DFT results

When the (10-10) face of silver monochloride (AgCl) (P63mc, no. 186) (t_film = 10.9 Å) is calculated with PBE, the electron affinity χ is 4.82 eV. In experiments on AgCl (Fm-3m), the electron affinity is 3 eV. We ran HSE06@PBE on the (110) surface of chalcopyrite LiInSe2 (I-42d) (4.2 Å film) and found that its electron affinity χ is 3.40 eV. We ran PBE on the (100) face of Al2GaIn2Sb5 (Imm2, no. 44) (t_film = 6.8 Å) and found that its electron affinity χ is 4.49 eV. We ran PBEsol on the (11-20) face of wurtzite zinc monosulfide (t_film = 9.5 Å) and found that its electron affinity χ is 3.51 eV. In the lab, ZnS (cubic, F-43m) shows an electron affinity of 3.9 eV (298 K). When the (100) face of SnZnBeGeP4 (I-4, no. 82) (t_film = 13.5 Å) is calculated with revPBE, the electron affinity χ is 4.60 eV. When the (110) face of chalcopyrite zinc tin diphosphide (t_film = 6.0 Å) is calculated with PBE, the electron affinity χ is 4.99 eV. As measured, ZnSnP2 (chalcopyrite, I-42d) has an electron affinity of 4.25 eV. We ran revPBE on the (001) face of rock-salt magnesium selenide (t_film = 8.2 Å) and found that its electron affinity χ is 3.39 eV. We ran r2SCAN+rVV10 on the (110) face of thortveitite-type cadmium diarsenate (t_film = 10.9 Å) and found that its electron affinity χ is 5.09 eV.